{"formula": "reactant complex of the gas-phase protolysis NiCp2 + CH3C(O)OH → Ni(CH3C(O)O)Cp + CpH", "case": "spin triplet", "xc": "ωB97X-D3(BJ)", "Ni-C distance (bond that the reaction breaks) [Å]": 2.19, "Ni-C Mayer bond order (bond that the reaction breaks)": 1.92, "H-O distance (bond that the reaction breaks) [Å]": 0.98, "H-O Mayer bond order (bond that the reaction breaks)": 0.91, "Ni-O distance (bond that the reaction forms) [Å]": 3.73, "Ni-O Mayer bond order (bond that the reaction forms)": 0.00}